Simulation summary

Q: What does DFT (PBE) give for RhCo$_{2}$ (P$\bar{6}$m2) (ε_[0001] = +1%, uniaxial)?
A: The mean transverse strain ε$_{trans}$ is -0.211 %.

Task: estimate the DFT (PBE) result for SnSiO$_{4}$ (I4$_{1}$md) (ε_[001] = +0.5%, uniaxial).
Answer: mean transverse strain ε$_{trans}$ -0.194 %